DFT results

| crystal | symmetry | theory | imaginary part of the interband dielectric function at 3 eV | imaginary part of the interband dielectric function at 5 eV |
|---|---|---|---|---|
| orthorhombic Mo2PdPt3 | Pmm2, #25 | DFT-r2SCAN | 31 | 8.5 |